Crystal & Space group & System & Functional & B0 [GPa] \\
\hline
Hg2Sn2SeTe3 & C2/m, monoclinic & - & MACE-MPA-0 (machine-learned potential) & 37 \\
Cu2CdSiSe2Te2 & Fmm2, orthorhombic & - & PET-OMAD-S (machine-learned potential) & 59 \\
Ir2Ge3 & C2/c, monoclinic & - & PET-OMat-S (machine-learned potential) & 126 \\
HgCd2Te3 & Imm2, orthorhombic & - & PET-OMAD-S (machine-learned potential) & 40 \\
MgSb2O6 (magnesium antimonate) & P-42_1m, tetragonal & - & r2SCAN meta-GGA & 173 \\
ScPt2Zn2 & P4/mmm, tetragonal & - & r2SCAN meta-GGA & 128 \\
PtPd3P & C2/m, monoclinic & - & PET-MAD-S 1.6 (machine-learned potential) & 162 \\
Be2Si2P3As & C2, monoclinic & - & PET-OMAD-S (machine-learned potential) & 89 \\
KAgPtF6 & P312 & - & PET-MAD-S 1.6 (machine-learned potential) & 25 \\
Co2AgSn4 & R-3m, rhombohedral & - & r2SCAN meta-GGA & 96 \\
SrI2 (strontium iodide) & R-3m, rhombohedral & - & rev-vdW-DF2 & 12 \\
Mn2PtPdNi2 & P4/mmm & - & PET-OMat-S (machine-learned potential) & 168 \\
Sr6SnSiNF & F-43m, cubic & - & DFT (PBEsol) & 42 \\
Ti3SiB & Cmcm, orthorhombic & - & DFT (PBEsol) & 144 \\
HfMgTi2As2 & I4mm, tetragonal & - & DFT (PBEsol) & 115 \\
ScTi3Bi2P2 & P-3m1, trigonal & 2% unlike-species pairs, P3m1 ordering & PET-OMAD-S (machine-learned potential) & 99 \\